Calculated properties

Compound  Symmetry  System  Theory  Result
HgSb2  -  (110)-cut slab, thickness of about 10 Å, with substitution of the outermost Sb by As  TM  calculated band gap 0.00 eV
Y2IrSi2  C2/m, monoclinic  (010) slab, 8.3-Å-thick slab  DFT (PBEsol)  work function 3.87 eV